Calculated properties

Task: estimate the HSE06 result for oxygen vacancy defect in a monoclinic-phase HfO2(010) capacitor with top and bottom TiN(001) electrodes and 7.5 more oxygen atoms per nm² (2.1 Å from the electrode's outer plane at interface 2, at a site bonded to 2 Hf + 1 Ti, 9.4×10¹³ per cm²) (remark: one site in one model; includes a wider rearrangement of the stack; only its sign was checked against measurements).
Answer: ΔSBH for electrons (positive = increase in effective work function) -0.11 eV

Q: What does r2SCAN+rVV10 give for a W atom (bonded to 6 F, and to O of the surface) of intact adsorbed WF6 on a-Al2O3 (7.2 F/nm²) (coverage 0.90 per nm²) (remark: one small patch, and a learned potential made the glass; the surface is metastable, as it has a lower form; a bond of the surface opens)?
A: The smallest bonded W–F distance is 1.82 angstrom, the length of the longest tungsten–fluorine bond is 2.12 angstrom, the W–O bond length to the surface is 1.79 angstrom and the Δz above the uppermost heavy atom of the adsorbate-free surface is -0.2 angstrom.

Task: estimate the r2SCAN result for the recoil ejection of O from the surface of bare MgO(100) surface (kick 25° from the outward normal at a random open azimuth to the O atom, which has 5 O-Mg bonds to the surface and is outermost, 1.41 nm² cell at 0 K).
Answer: mean length of its O-Mg bonds to the surface (before the kick) 2.10 Å, Bader charge on the kicked O atom before the kick -1.67 e and mean Bader charge on the bonded Mg neighbors before the kick 1.67 e

Q: What does LDA on r2SCAN+rVV10 geometries give for a freestanding polar orthorhombic (Pmn2_1) HfO2 (110) slab with 5 cation layers (indexed on a 3.4 × 5.1 × 3.8 Å cell, bare) (remark: not checked against measurements)?
A: The surface formation energy (mean of both faces) is 1.6 J m-2, the energy above the bulk monoclinic (P21/c) polymorph is 560.7 meV per cation, the energy of the uncleaved crystal above the bulk monoclinic phase (space group P21/c) is 101.0 meV per cation and the magnitude of the vacuum-level offset between the two faces is 0.00 eV.

Task: estimate the DD-PBE0 on HSE06 geometries result for B on Ga's site next to interstitial N in wurtzite GaN in P63mc (charge +2, spin 1/2, about Cs symmetry, nucleus: Ga with 4 N at 1.91 to 1.94 Å, 4.05 Å from the atom with the most spin) (remark: the isotropic part lacks core polarization).
Answer: gallium-69 contact hyperfine constant 17.5 MHz and anisotropic part (A∥ − a_iso)/2 of the ⁶⁹Ga hyperfine interaction 2.03 MHz

Task: estimate the r2SCAN result for O migration by the interstitial mechanism in zinc-blende InP in F-43m (path: the lowest for long-range travel, charge 0) (remark: this method missed its lab check).
Answer: lowest eigenvalue of the saddle-point elastic dipole tensor relative to the orientation-averaged ground state (positive for lattice expansion) -2.6 eV, middle eigenvalue of ΔP = P_saddle − ⟨P_ground state⟩, with ⟨ ⟩ the average over orientations (positive for lattice expansion) -2.4 eV and ΔP_max, largest principal elastic dipole of the transition state after subtracting the orientation-averaged ground-state dipole (positive for dilatation of the crystal) 0.7 eV

Task: estimate the ωB97M-V//ωB97X-D3(BJ) result for gaseous SnH2(OH2) (name: aquadihydridotin).
Answer: energy change on geometry relaxation after vertical ionization of the neutral (cation breaks into loosely associated fragments) -1.14 eV and energy change of the anion on relaxation from the neutral geometry (anion consists of weakly bound fragments) -0.96 eV

Task: estimate the PBEsol ΔSCF on r2SCAN+rVV10 geometries result for an O atom (bonded to H and C) of intact adsorbed EtCOOH on bare NiAl(110) (coverage 1.08 per nm²) (remark: its lab check passed, but had no case like this).
Answer: EB(O 1s) (EF = 0, calibrated to one experimental line) 533.61 eV

Task: estimate the HSE06 result for wurtzite Al0.83Sc0.17N with compensating vacancies on 4.17% of the cation sites and compensating vacancies on 4.17% of the N sites (stress-free, one quasi-random Al38Sc8N46 cell).
Answer: longitudinal acoustic velocity along c (open circuit) 8.92 km s⁻¹

Task: estimate the LDA + Kubo-Greenwood on PBEsol geometries result for randomly distributed Al_Zr substitutional defects in Al3Zr in I4/mmm (D023 structure, 12.0 per 100 lattice sites, or 48% of the Zr sites, atoms at rest, averaged over directions) (remark: not checked against measurements).
Answer: ρ_res 76.4 uOhm cm and ratio of residual resistivity ρ0 to defect content 6.4 μΩ cm per % of sites

Q: What does r2SCAN-D4//ωB97X-D3(BJ) give for the gas-phase ion-pair formation e⁻ + GeMeCl3 → GeMeCl2⁺ + Cl⁻ + e⁻ (remark: not checked against measurements)?
A: The 0 K thermochemical limit for the reaction is 8.12 eV.

Task: estimate the ωB97M-V//ωB97X-D3(BJ) result for the gas-phase ion-pair formation e⁻ + ZnMe2(PMe3) → ZnMe(PMe3)⁺ + CH3⁻ + e⁻ (remark: not checked against measurements).
Answer: 0 K thermochemical limit for the reaction 7.49 eV

Q: What does HSE06 give for the wurtzite polymorph of AlN with P substituting for 8.33 of every 100 anions (stress-free, Al48P4N44 cell)?
A: The static k value perpendicular to the c-axis at fixed strain is 8.37 and the ε33^S (static) is 10.53.

Q: What does HSE06 on r2SCAN geometries give for In-site-doped InAs (F-43m) with 5.6×10²⁰ Sn atoms per cm³ (3.12% of that sublattice) (periodic array of neutral dopants, at the undoped r2SCAN+rVV10 lattice, no spin-orbit coupling) (remark: not checked against measurements; the Fermi level is uncertain; the sampled k-points may miss some valleys)?
A: The Fermi energy EF above the conduction-band minimum (CBM) is 1.362 eV.

Q: What does optB88-vdW on rev-vdW-DF2 geometries give for an ordered monolayer of the amine C8H19N (R-NH2 → RNH2*, R = octyl) on pristine Co(0001) (remark: this kind of calculation missed its lab check)?
A: The most favourable monolayer density in terms of energy per molecule (of 3.81, 4.76 and 5.44) is 3.81 molecules/nm².

Task: estimate the PBEsol result for chlorine incorporated on the nitrogen sublattice in wurtzite AlN (charge +2).
Answer: on-site spring constant k_min of chlorine in the most compliant direction 9.2 eV/Å², middle eigenvalue of the on-site force-constant matrix of Cl 10.7 eV/Å² and on-site force constant of Cl along the stiffest direction 10.7 eV/Å²